First-principles data

| compound | system | theory | remark | passivation reaction energy (negative if exothermic) exchanging atoms with F2 molecules (Fermi level at mid-gap of monoclinic HfO2) [eV] | passivation reaction energy (negative if exothermic) from HF, releasing 1/2 H2 (Fermi level at mid-gap of monoclinic HfO2) [eV] |
|---|---|---|---|---|---|
| O vacancy plus F close to the interface between monoclinic-phase HfO<sub>2</sub>(001) and amorphous SiO<sub>2</sub> | interface 1, 5.9 Å deep in the monoclinic HfO<sub>2</sub> | r2SCAN | one site in one model; not checked against measurements | -5.93 | -3.12 |